When the reaction O-SiMe3* + TiCl4 → O-TiCl3* + SiMe3Cl (inhibitor's displacement; following O-H* + SiMe3(NMe2) → O-SiMe3* + HNMe2; the grafted Si is bonded to one O of the surface) on hydroxylated (0001) surface of α-Al<sub>2</sub>O<sub>3</sub> with a bridging OH density of 15.3 nm⁻² (cell cross-section 1.37 nm² parallel to the surface) is calculated with r²SCAN+rVV10, the zero-point correction to the adsorption energy before reaction is 0.01 eV.
When the etch step (*Ge)2(*GeCl)GeCl + NH3(g) → (*Ge)2(*GeCl)Ge(NH2) + HCl(g) (NH3 replacing Cl) on Ge(100)-(2×1), with one Cl on each dimer atom (1.28 nm² cell) is calculated with r²SCAN+rVV10, the zero-point correction to the adsorption energy before reaction is 0.13 eV and the zero-point correction to the reaction energy (from the separated reactants to the separated products) is -0.09 eV.
When the ligand transfer F* + TiCl4 → Cl* + TiFCl3, which hands Cl to a top Ga atom (originally bonded to 5 F) on GaF<sub>3</sub>(01-12) at its fivefold site (simulation cell with a 2.01 nm² cross-section parallel to the surface) is calculated with r²SCAN+rVV10, the zero-point correction to the adsorption energy before reaction is 0.04 eV.
When the reaction PCl3(g) → PCl2* + Cl* (dissociative adsorption) at two neighbouring rebonded atoms at a step's foot (bare Si and bare Si) on otherwise H-covered Si(001)-2×1 with rebonded SB steps (4.73 nm² cell) is calculated with r²SCAN+rVV10, the zero-point correction to the adsorption energy before reaction is 0.02 eV and the zero-point correction to the reaction energy (from the separated reactants to the product) is 0.04 eV.
When the etch step COF2(g) → COF (on 1 Hf and 1 O) + F (on 2 Hf) (COF2 breaking its C-F bond) on bare amorphous HfO<sub>2</sub> surface (simulation cell with a 1.19 nm² cross-section parallel to the surface) is calculated with r²SCAN+rVV10 (remark: one patch of a glass that a learned potential made), the zero-point correction to the adsorption energy before reaction is 0.05 eV and the zero-point correction to the reaction energy (from the separated reactants to the product) is 0.05 eV.
We ran r²SCAN+rVV10 on the reaction O-H* + SiMe3(NMe2) → O-SiMe3* + HNMe2 (first ligand exchange) on TiN(111), with a full layer of O in the places of the next N, and H on one O in three (cell cross-section 0.93 nm² parallel to the surface) and found that its zero-point correction to the adsorption energy before reaction is -0.04 eV and its zero-point correction to the reaction energy (from the separated reactants to the separated products) is 0.03 eV.
When the reaction SiH4(g) + H* → SiH3* + H2(g) (exchange with a surface group; the molecule's Si atom gives one of its own H atoms to the leaving group, and takes the surface's) at a surface Si atom on H-terminated 4H-SiC(0001) (cell cross-section 0.98 nm² parallel to the surface) is calculated with r²SCAN+rVV10, the zero-point correction to the adsorption energy before reaction is 0.02 eV and the zero-point correction to the reaction energy (from the separated reactants to the separated products) is -0.16 eV.
We ran r²SCAN+rVV10 on the reaction O-TaCl4* + BH3 → O-TaHCl3* + BH2Cl (ligand swap with a co-reactant; following O-H* + TaCl5 → O-TaCl4* + HCl; the grafted Ta is bonded to one O and one OH of the surface) on α-cristobalite SiO<sub>2</sub>(101) with 4.9 Q3 silanols (single Si-OH) per nm² (cell cross-section 1.63 nm² parallel to the surface) and found that its zero-point correction to the adsorption energy before reaction is 0.15 eV and its zero-point correction to the reaction energy (from the separated reactants to the separated products) is 0.01 eV.
When the etch step (*Si)2(*SiH)GeH + HCl(g) → (*Si)(*SiH)GeHCl + *SiH (HCl breaking the Ge-Si back bond) on Si<sub>0.5</sub>Ge<sub>0.5</sub>(100)-(2×1), with one H on each dimer atom (initial bond lengths at one Ge site: Ge–H 1.54 Å, Ge–Si 2.40, 2.41, 2.44 Å, cell area 1.22 nm²) is calculated with r²SCAN+rVV10 (remark: one random arrangement of the alloy), the zero-point correction to the adsorption energy before reaction is 0.03 eV.
We ran r²SCAN+rVV10 on the etch step *Ga + *OH + HF(g) → *Ga-F + H2O(g) (HF turning OH into H2O) on GaN(0001) with a mixed termination of 75% Ga–OH and 25% Ga–H<sub>2</sub>O (simulation cell with a 1.05 nm² cross-section parallel to the surface) (remark: the polar slab has an unscreened field; the surface is metastable, as it has a lower form) and found that its zero-point correction to the adsorption energy before reaction is 0.07 eV and its zero-point correction to the reaction energy (from the separated reactants to the separated products) is 0.00 eV.
We ran r²SCAN+rVV10 on the reaction N-H* + Hf(NEtMe)4 → N-Hf(NEtMe)3* + HNEtMe (first ligand exchange) on AlN(10-10) with adsorbed NH<sub>2</sub> (one per top Al) and H (one per top N) (cell cross-section 0.93 nm² parallel to the surface) and found that its zero-point correction to the adsorption energy before reaction is 0.03 eV and its zero-point correction to the reaction energy (from the separated reactants to the separated products) is 0.02 eV.
We ran r²SCAN+rVV10 on the reaction B2H6(g) → BH3* + BH3(g) (dissociative adsorption) at the two atoms of one dimer (bare Si and bare Si) on H-covered silicon (001) surface with 2×1 periodicity, apart from the reaction site, containing one Ga atom in the nearest like top-layer site not bonded to the reaction site (no H bonded to Ga, surface unit cell of 2.36 nm²) and found that its zero-point correction to the adsorption energy before reaction is 0.03 eV and its zero-point correction to the reaction energy (from the separated reactants to the separated products) is -0.18 eV.
When the reaction N-SiH(NMe2)2* + H → N-SiH(NMe2)* + HNMe2 (ligand's removal by a hydrogen atom; following N-H* + SiH(NMe2)3 → N-SiH(NMe2)2* + HNMe2; the grafted Si is bonded to one NH of the surface) on β-phase Si<sub>3</sub>N<sub>4</sub>(0001) with surface group densities of 6.0 nm⁻² (NH<sub>2</sub>) and 6.0 nm⁻² (NH) (cell cross-section 1.50 nm² parallel to the surface) is calculated with r²SCAN+rVV10, the zero-point correction to the adsorption energy before reaction is 0.09 eV and the zero-point correction to the reaction energy (from the separated reactants to the separated products) is 0.23 eV.
When the reaction O-AlMeCl* + H2O → O-AlCl(OH)* + CH4 (co-reactant's ligand exchange; following O-H* + AlMe2Cl → O-AlMeCl* + CH4; the grafted Al is bonded to one O and one OH of the surface) on OH-terminated amorphous InGaZnO<sub>4</sub> (6.9 OH/nm²) (cell cross-section 1.16 nm² parallel to the surface) is calculated with r²SCAN+rVV10 (remark: one patch of a glass that a learned potential made), the zero-point correction to the adsorption energy before reaction is 0.11 eV.
When the ligand transfer Cl* + H(Me2amd) → Me2amd* + HCl (Me2amd = N,N'-dimethylacetamidinate), which hands Me2amd to a top Zn atom (originally bonded to 4 Cl) on (100) crystal face of the δ form of ZnCl<sub>2</sub> (simulation cell with a 1.82 nm² cross-section parallel to the surface) is calculated with r²SCAN+rVV10, the zero-point correction to the adsorption energy before reaction is 0.05 eV.
We ran r²SCAN+rVV10 on the ligand transfer Cl* + H(Me2amd) → Me2amd* + HCl (Me2amd = N,N'-dimethylacetamidinate), which hands Me2amd to a top Mg atom (originally bonded to 5 Cl) on MgCl2(10-14) (1.56 nm² cell) and found that its zero-point correction to the adsorption energy before reaction is 0.06 eV.
We ran r²SCAN+rVV10 on the ligand transfer O* + CCl4 → O-CCl3* + Cl*, which hands Cl to a top Zr atom (originally bonded to 6 O) on bare m-ZrO<sub>2</sub>(-111) surface (simulation cell with a 1.33 nm² cross-section parallel to the surface) and found that its zero-point correction to the adsorption energy before reaction is 0.02 eV.
When the ligand transfer F* + Al(CH3)3 → CH3* + AlF(CH3)2, which hands CH3 to a top Al atom (originally bonded to 6 F) on α-AlF<sub>3</sub>(01-12) at its sixfold-coordinated site (simulation cell with a 1.92 nm² cross-section parallel to the surface) is calculated with r²SCAN+rVV10, the zero-point correction to the adsorption energy before reaction is 0.14 eV and the zero-point correction to the reaction energy (from the separated reactants to the separated products) is 0.01 eV.
When the etch step O2(g) → 2 O (each on 3 Ru) (O2 breaking its O-O bond) on clean Ru(0001) (simulation cell with a 1.01 nm² cross-section parallel to the surface) is calculated with r²SCAN+rVV10, the zero-point correction to the adsorption energy before reaction is 0.03 eV and the zero-point correction to the reaction energy (from the separated reactants to the product) is 0.05 eV.
When the reaction Mg(C5H5)2(g) + H* → MgC5H5* + C5H6(g) (exchange with a surface group; the molecule's C atom bonds to the surface group's H atom, and the rest of the molecule stays on the surface) at a surface N adatom on 2×2-reconstructed InN(0001) surface with N adatoms and H coverage (cell cross-section 1.30 nm² parallel to the surface) is calculated with r²SCAN+rVV10, the zero-point correction to the adsorption energy before reaction is 0.00 eV and the zero-point correction to the reaction energy (from the separated reactants to the separated products) is -0.03 eV.
When the ligand transfer Cl* + Al(CH3)3 → CH3* + AlCl(CH3)2, which hands CH3 to a top Ni atom (originally bonded to 5 Cl) on NiCl<sub>2</sub>(10-14) slab (simulation cell with a 1.44 nm² cross-section parallel to the surface) is calculated with r²SCAN+rVV10, the zero-point correction to the adsorption energy before reaction is 0.03 eV.
When the reaction B2H6(g) → BH3* + BH3(g) (dissociative adsorption) at the two atoms of one dimer (bare Si and bare Si) on H-terminated Si<sub>0.75</sub>Ge<sub>0.25</sub>(001)-(2×1) apart from the reaction site, pseudomorphically strained to Si (−1.0%) (cell cross-section 2.36 nm² parallel to the surface) is calculated with r²SCAN+rVV10 (remark: one random arrangement of the alloy), the zero-point correction to the adsorption energy before reaction is 0.02 eV and the zero-point correction to the reaction energy (from the separated reactants to the separated products) is -0.18 eV.
We ran r²SCAN+rVV10 on the reaction O-H* + SiMe3(NMe2) → O-SiMe3* + HNMe2 (first ligand exchange) on OH-terminated β-Ga<sub>2</sub>O<sub>3</sub>(010) with 5.8 terminal OH/nm² plus 5.8 bridging OH/nm² (cell cross-section 1.37 nm² parallel to the surface) and found that its zero-point correction to the adsorption energy before reaction is 0.02 eV and its zero-point correction to the reaction energy (from the separated reactants to the separated products) is 0.05 eV.
We ran r²SCAN+rVV10 on the reaction O-H* + ZrCp(NMe2)3 → O-Zr(C5H5)(NMe2)2* + HNMe2 (first ligand exchange) on OH-terminated amorphous Ta<sub>2</sub>O<sub>5</sub> (4.7 OH/nm²) (cell cross-section 1.27 nm² parallel to the surface) (remark: one patch of a glass that a learned potential made) and found that its zero-point correction to the adsorption energy before reaction is 0.03 eV and its zero-point correction to the reaction energy (from the separated reactants to the separated products) is 0.06 eV.
When the etch step CCl4(g) → CCl3 (on 2 Co) + Cl (on 3 Co), where the CCl3 is held only through its Cl, with no bond from its C to the surface (CCl4 breaking its C-Cl bond) on clean Co(0001) (simulation cell with a 0.84 nm² cross-section parallel to the surface) is calculated with r²SCAN+rVV10, the zero-point correction to the adsorption energy before reaction is -0.02 eV.
When the reaction OH* + CF3COOH → O2CCF3* + H2O (surface group's replacement) on OH-terminated anatase TiO<sub>2</sub>(001) with 4.7 terminal OH groups per nm² (cell cross-section 1.28 nm² parallel to the surface) is calculated with r²SCAN+rVV10, the zero-point correction to the adsorption energy before reaction is 0.02 eV and the zero-point correction to the reaction energy (from the separated reactants to the separated products) is -0.06 eV.